clean (111) surface of aluminum, C atom (in C5H5Co; bonded to H, 2 C and Co; one of 5 alike) of the adsorbed product of the step Co(C5H5)(CO)* → Co(C5H5)* + CO* (earlier: CoCp(CO)2 dissociates at its bond to CO), coverage 0.91 per nm² / r2SCAN ΔSCF on r2SCAN+rVV10 geometries (remark: its lab check passed, but had no case like this; the product may have lower forms) / core-level C 1s binding energy (from the Fermi level, calibrated to one measured line): 284.53 eV
HfSi2 [#63], freestanding [001]-oriented nanowire, 1.54 nm in diameter,, 42 atoms per repeat, as Hf14Si28 / DFT (r2SCAN) (remark: not checked against measurements; partly reconstructed from the ideal cut) / excess energy over the bulk crystal (0 K): 0.496 eV/atom / excess energy per nominal surface area (0 K): 1.89 J/m²
wurtzite GaN [#186], Be_Ga-F_i, in its lowest form at each charge / hybrid DFT (HSE06) (remark: the pair may not be bound; not checked against measurements) / transition level above valence band (-1/-2): 2.18 eV / pressure coefficient of the transition level's height above the valence band (-1/-2): 8 meV/GPa / pressure coefficient of the transition level's depth below the conduction band (-1/-2): 30 meV/GPa
Cu [#225], randomly distributed F_Cu substitutional defects, 2.9 per 100 lattice sites / r2SCAN on PBEsol geometries (remark: many defects may have changed form on relaxing) / density of states at the Fermi level: 0.28 states/(eV atom)
reaction Ir(C2H4)2(Cp)* → Ir(cyclo[CCHCHCHCH])(C2H4)2* + H* on Ir(111) precovered with 5.6 CO per nm², 1.61 nm² cell / harmonic transition-state theory on r2SCAN+rVV10//rev-vdW-DF2 (remark: the same calculation in rev-vdW-DF2 missed its lab check on clean surfaces' barriers; may be too fast, as any rise to the separated fragments isn't counted) / log10 of the forward rate constant in s⁻¹ (200 °C): 10.6 / log10 of the forward rate constant in s⁻¹ (300 °C): 11.0 / log10 of the forward rate constant in s⁻¹ (400 °C): 11.3
amorphous-phase In2O3, O atom (bonded to 3 In; 3.34 Å from the defect) at an O vacancy (charge +2; the missing O was bonded to 4 In; nearest metals In at 2.1 Å, In at 2.3 Å, In at 2.6 Å, In at 2.7 Å and In at 3.3 Å) / LAK on r2SCAN geometries (remark: such values missed their lab check; a learned potential made the glass) / quadrupole coupling C_Q of ¹⁷O: 3.79 MHz
a shorted capacitor of polar (Pca21) HfO2 (111) between Ru(0001) electrodes, 6 cation planes thick, hcp Ru strained to fit the film, abrupt single-domain model, polarization counted from cubic fluorite, with 1/2 O added and 1/2 H added for each outermost cation at its top interface, polarized toward the top interface / LDA on r2SCAN+rVV10 geometries (remark: not checked against measurements; includes any change in the interface's reconstruction) / energy change from the stoichiometric interface (relative to O2 and H2 at 0 K, uncorrected): -3.69 eV per OH added
amorphous gallium-zinc oxide (1:1 Ga:Zn), O atom (bonded to 1 Ga and 3 Zn; 3.98 Å from the defect) at interstitial H (charge -1; as a hydroxyl; nearest metals Ga at 2.5 Å, Ga at 2.6 Å, Zn at 2.6 Å, Zn at 2.9 Å and Zn at 3.4 Å) / LAK on r2SCAN geometries (remark: such values missed their lab check; a learned potential made the glass; metals trap two of the electrons; includes a lasting rearrangement of the glass) / quadrupole coupling C_Q of ¹⁷O: -1.20 MHz
M-phase (P21/c) ZrO2 (001) film with 6 layers of metal ions and vacuum on both sides, 2×1 cell, bare, doped with 2 Sm for Zr and 1 O vacancy per 54 Å² cell, dopants in the outermost cation layer / r2SCAN+rVV10 (remark: not checked against measurements) / mean change on doping in the bond vectors of cation layer 1 (counted from the face near the dopants): 0.69 Å / mean change on doping in the bond vectors of cation layer 2 (counted from the face near the dopants): 0.30 Å / mean change on doping in the bond vectors of cation layer 3 (counted from the face near the dopants): 0.13 Å / mean change on doping in the bond vectors of cation layer 4 (counted from the face near the dopants): 0.07 Å / mean change on doping in the bond vectors of cation layer 5 (counted from the face near the dopants): 0.04 Å / mean change on doping in the bond vectors of cation layer 6 (counted from the face near the dopants): 0.04 Å
monoclinic ZrO2 [P21/c], Ge on Zr's site next to Ta on Zr's site, charge 0, spin 1/2, about C1 symmetry, nucleus: O with 1 Ge at 1.84 Å and 2 Zr at 2.12 to 2.16 Å, 1.84 Å from the atom with the most spin / hybrid DFT (HSE06) (remark: this charge is never the stable one) / isotropic ¹⁷O hyperfine coupling a: -67.0 MHz / axial ¹⁷O hyperfine coupling b (A∥ = a + 2b): -13.3 MHz / quadrupole coupling eQVzz/h of ¹⁷O: -4.62 MHz / field-gradient asymmetry η: 0.37 / net spin on the atom (in its Voronoi cell): 0.081 electrons / net s spin on the atom (in its PAW sphere): 0.008 electrons
amorphous gallium-zinc oxide (1:2 Ga:Zn), O atom (bonded to 1 Ga and 2 Zn at 1.83 to 1.99 Å), defect-free, quenched sample 7 / DFT (r2SCAN) (remark: such values missed their lab check; a learned potential made the glass) / quadrupole coupling C_Q of ¹⁷O: 3.84 MHz / field-gradient asymmetry η: 0.77
substrate-free Hf0.5Zr0.5O2 film 5 cation layers thick, cut parallel to the (211) plane of the antipolar Pbca crystal, indexed on a 10.0 × 5.2 × 5.1 Å cell, Hf and Zr in alternate planes, with 4 H2O taken up on each face per 90 Å² cell / r2SCAN+rVV10 (remark: not checked against measurements) / surface stress perpendicular to the cell's 7.29 Å edge (positive if tensile): 2.98 N/m / magnitude of the shear surface stress along the cell's 7.29 Å edge: 0.36 N/m
cubic GaP, Zn_Ga-Zn_Ga, charge -1, spin 1/2, about C2v symmetry, nucleus: Ga with 4 P at 2.36 to 2.38 Å, 5.91 Å from the atom with the most spin, mean of 2 alike / PBEsol on HSE06 geometries (remark: probably depends on the cell's size; rough, as it's sensitive to the k-mesh; the isotropic part lacks core polarization) / isotropic ⁶⁹Ga hyperfine coupling a: -3.31 MHz / axial ⁶⁹Ga hyperfine coupling b (A∥ = a + 2b): 3.35 MHz
amorphous In-Ga-Zn oxide (In:Ga:Zn = 10:1:1), O atom (bonded to 3 In at 2.06 to 2.24 Å), defect-free, quenched sample 6 / DFT (r2SCAN) (remark: such values missed their lab check; a learned potential made the glass) / quadrupole coupling C_Q of ¹⁷O: -3.73 MHz / field-gradient asymmetry η: 0.79
α-cristobalite SiO2(101) surface with 4.9 single silanol groups per nm², band of the O-H stretch of hydrogen-bonded OH bonded to Si (one mode per cell) at the reacting site before the step O-HfCl3* + HCOOH → O-HfCl2(O2CH)* + HCl (earlier: HfCl4 binds at O-H and loses Cl as HCl), 1.6 nm² cell / r2SCAN+rVV10 (remark: not checked against measurements) / infrared intensity (per cell, field normal to the surface): 110 km/mol
4H-SiC slab with SiO2-covered polar surfaces, C dangling bond (backed by three Si, a C adatom over a second-layer C) with N in place of the C (charge -1; spin moment 1 μB; 0.3 Å into the amorphous SiO2 from the interface at the Si face (0001) of 4H-SiC; nearest its centre are N at 0.0 Å, Si at 1.8 Å and Si at 1.8 Å) in a stack / PBEsol on HSE06 geometries (remark: atoms' shifts narrowly missed their lab check; one small model of the interface; its carriers may lie in a trap of the stack's own; atoms move off their sites) / initial-state O 1s binding-energy shift caused by the defect (one atom 3.5 Å from the defect's centre, the higher in value of 2 sorts there): -0.41 eV / initial-state Si 2p binding-energy shift caused by the defect (one atom 3.5 Å from the defect's centre): -0.75 eV / initial-state O 1s binding-energy shift caused by the defect (one atom 3.6 Å from the defect's centre): -0.44 eV / initial-state O 1s binding-energy shift caused by the defect (one atom 3.7 Å from the defect's centre): -0.53 eV / initial-state C 1s binding-energy shift caused by the defect (mean over 2 atoms 3.7 Å from the defect's centre): -0.36 eV / initial-state Si 2p binding-energy shift caused by the defect (one atom 3.7 Å from the defect's centre): -0.49 eV
reaction Ru(chd)(CO)3* → Ru(chd)(CO)2* + CO* on Ru(0001) precovered with 7.5 CO per nm², 1.59 nm² cell, chd: 1,3-cyclohexadiene / rev-vdW-DF2 / Ru-C distance in the transition state (breaking bond): 2.81 Å / magnitude of the transition state's imaginary frequency (rigid slab): 74 cm-1 / net Bader charge on the adsorbate in the transition state: -0.76 e / zero-point correction to the forward barrier: -0.02 eV
SiH3(NMe2) adsorbed on Si(100)-(2×1), with one Br on each dimer atom, coverage 0.85 per nm², intact / rev-vdW-DF2//r2SCAN+rVV10 (remark: not checked against measurements) / adsorption energy (negative if bound): -0.35 eV
Ba-Nb co-doped m-ZrO2 (P21/c), 3.12 cat% Ba and 6.25 cat% Nb, stress-free, one quasi-random Zr29Nb2BaO64 cell / HSE06 on r2SCAN+rVV10 geometries (remark: not checked against measurements) / energy relative to the polar Pca21 phase: -50.9 meV per formula unit
Ir in place of one Ta atom 1.3 Å below the Al-terminated Al3Ta(110) surface / rev-vdW-DF2 / height of Ir above the clean surface's top atoms: -1.50 Å / displacement of Ir from the lattice site: 0.24 Å / distance from Ir to the nearest Al: 2.47 Å / Bader charge of Ir: -3.00 e / largest displacement of a host atom: 0.14 Å
B migration along the Σ5 (210)[001] symmetric tilt grain boundary in fcc Rh / DFT-PBEsol (remark: the same calculation in r2SCAN missed its lab check) / segregation energy from its most stable site in bulk Rh (negative if bound): -1.27 eV
reaction Mo((CH3)3CN)2(N(CH3)2)2* + H* → Mo((CH3)3CN)2(N(CH3)2)* + HN(CH3)2* on Si-terminated Mo5Si3(110) / rev-vdW-DF2 (remark: the saddle is only one stage's, and another may be higher; DFT didn't follow the whole path) / Mo-N distance in the transition state (breaking bond): 2.10 Å / N-H distance in the transition state (forming bond): 1.51 Å / magnitude of the transition state's imaginary frequency (rigid slab): 1150 cm-1 / net Bader charge on the adsorbate in the transition state: -0.18 e / zero-point correction to the forward barrier: -0.07 eV
zinc-blende GaAs, Zr_Ga, net spin 0 μB at charge +1 and 1 μB at charge 0 / hybrid DFT (HSE06) (remark: such values missed their lab check) / relaxation energy (charge +1, from the geometry of charge 0): 0.09 eV / Huang Rhys factor (charge +1, from the geometry of charge 0): 4.4 / effective phonon energy (charge +1, along the +1/0 configuration coordinate): 19 meV / relaxation energy (charge 0, from the geometry of charge +1): 0.09 eV / Huang Rhys factor (charge 0, from the geometry of charge +1): 4.3 / effective phonon energy (charge 0, along the +1/0 configuration coordinate): 19 meV
bare CoSi2(111), ending in a Si-Co-Si trilayer, ordered monolayer of the amine C18H39N (R-NH2 → RNH2*, R = octadecyl), 3.28 molecules per nm², 2 per cell / rev-vdW-DF2 (remark: this kind of calculation missed its lab check) / monolayer thickness (from the uncoated surface's top atom to the molecules', not counting H): 15.2 Å